DFT results

[DFT-PBEsol] Sc2Zr9MoN12 (C2/m): net magnetic moment μ = 0.0 μB/atom
[r2SCAN+rVV10] LiMgMnIn12Al2As16 (Fmm2, No. 42), (111) surface plane: surface energy per unit area = 0.7 J m-2
[DFT-r2SCAN] Al3BC (P63cm), elements: metals: formation energy of the most stable exchange antisite pair = 5.37 eV
[DFT-r2SCAN] CaY3CuAu3Si4 (P6_3/mmc, No. 194): shear modulus G = 51 GPa, E-modulus = 129 GPa
[DFT-r2SCAN] La2BiO2 (Cmme, No. 67): theoretical density = 7.29 g/cc, decomposition energy (negative if stable) = 5 meV atom⁻¹, atomization energy per atom = 6.09 eV atom⁻¹, DOS(EF) = 0.13 per eV per atom
[DFT-r2SCAN] CdTiO3 (Pnma): shear modulus G = 98 GPa, E-modulus = 255 GPa; vs measured: shear modulus 98 GPa (perovskite, isotropic aggregate value)
[r2SCAN+rVV10] Hg10GeTcSe4S8 (Pc, No. 7): net magnetic moment μ = 0.0 μB/atom
[DFT-r2SCAN] SrZn4 (I4/mmm), (103) surface: work function φ = 3.5 eV
[DFT-r2SCAN] Y7Ir6 (P4/mmm, No. 123): atomic volume = 22 Å3/atom
[r2SCAN+U] MoO3 (R3, No. 146), (11-20) surface plane, on: anion: E_ads(H) on an anion = -1.25 eV
[r2SCAN+rVV10] HgBrCl (Pnma, No. 62): atomic volume = 29 Å3/atom
[DFT-r2SCAN] GaO (Pbca, No. 61): atomic volume = 14 Å3/atom